Calculated properties

[rev-vdW-DF2] Rh(CH3C(CH2)CH3)Cl2 adsorbed on the Al/Rh-terminated RhAl(110) surface (remark: some starts fell apart, so it may be short-lived): longest Rh-Cl bond length within the adsorbate = 2.42 Å